{"compound": "Ru substituted at the Ti position in non-crystalline Ti47N33O20", "system": "mean across local environments, one per site", "method": "RPBE on r²SCAN geometries", "remark": "not checked against measurements; a learned potential made the glass; sites were chosen for an easy hop of the host's atom", "energy gained on bringing a Ti vacancy from far away to a neighbouring site [eV]": -0.30, "relative activation energy for vacancy hopping vs Ti (barrier difference less binding) [eV]": 0.24}